clean (001) face of HfO2 in the monoclinic phase, surface Hf atom (bonded to 4 O, and to O of the adsorbate; 0.9 Å below the adsorbate-free surface's top heavy atom) beside intact adsorbed H2O2, surface coverage 0.95 nm⁻² by HSE06 ΔSCF on r²SCAN+rVV10 geometries (remark: its lab check passed, but had no case like this; the surface is metastable, as it has a lower form; at best metastable, as a reacted form is lower; a bond of the surface opens; less sure for a transition metal in a compound) → E_B(Hf 4f7/2) − E_B(substrate Hf 4f7/2) 0.26 eV